| compound | symmetry | method | V/N [Å³ per atom] |
|---|---|---|---|
| AlFe2MnNb2 | Cmcm | r2SCAN | 13.9 |